PET-OMat-S (machine-learned potential) predicts that rhombohedral BaB2GeO6 [R-3] (remark: without LO-TO splitting) has a maximum zone-center phonon frequency (no LO-TO splitting) of 1190 cm-1.